## MoZrC2 (#160), temperature: 300
r2SCAN results
four-phonon contribution to the total scattering rate of heat-carrying phonons at room temperature (BTE, r2SCAN): 2.0 %
Λ at κ_cum/κL = 0.5 (r2SCAN phonon BTE, 300 K): 133.2 nm
r2SCAN isotope effect P = (κ_pure − κ_nat)/κ_nat on the lattice thermal conductivity at room temperature: 51.6 %

## Ac2Si2O7 (P21/c), temperature: 300
r2SCAN results
four-phonon contribution to the total scattering rate of heat-carrying phonons at room temperature (BTE, r2SCAN): 5.1 %
Λ at κ_cum/κL = 0.5 (r2SCAN phonon BTE, 300 K): 36.1 nm

## Si41C39 (P-4), temperature: 300
r2SCAN results
four-phonon contribution to the total scattering rate of heat-carrying phonons at room temperature (BTE, r2SCAN): 1.2 %
Λ at κ_cum/κL = 0.5 (r2SCAN phonon BTE, 300 K): 928.2 nm

## Mg2Mn2Al4Mo3O16 (P63mc), temperature: 300
r2SCAN results
four-phonon contribution to the total scattering rate of heat-carrying phonons at room temperature (BTE, r2SCAN): 3.2 %
Λ at κ_cum/κL = 0.5 (r2SCAN phonon BTE, 300 K): 82.3 nm

## Ir2Fe6ThBaSb24 (#148), temperature: 300
r2SCAN results
four-phonon contribution to the total scattering rate of heat-carrying phonons at room temperature (BTE, r2SCAN): 9.0 %
Λ at κ_cum/κL = 0.5 (r2SCAN phonon BTE, 300 K): 25.0 nm
r2SCAN phonon thermal conductivity in the a direction at room temperature from Boltzmann transport theory: 2.28 W/(m K)
phonon thermal conductivity along b at room temperature from r²SCAN Boltzmann transport calculations: 2.28 W/(m K)

## Sr3Mg3Mn2Pt4O18 (C2/m), temperature: 300
r2SCAN results
four-phonon contribution to the total scattering rate of heat-carrying phonons at room temperature (BTE, r2SCAN): 5.3 %
Λ at κ_cum/κL = 0.5 (r2SCAN phonon BTE, 300 K): 34.0 nm

## CuPd3O4 (Pmna), temperature: 300
r²SCAN+rVV10 results
four-phonon contribution to the total scattering rate of heat-carrying phonons at room temperature (BTE, r2SCAN): 9.5 %
Λ at κ_cum/κL = 0.5 (r2SCAN phonon BTE, 300 K): 163.7 nm

## Al4Ga3Ag2TlSe12 (#4), temperature: 300
r2SCAN results
four-phonon contribution to the total scattering rate of heat-carrying phonons at room temperature (BTE, r2SCAN): 14.0 %
Λ at κ_cum/κL = 0.5 (r2SCAN phonon BTE, 300 K): 51.0 nm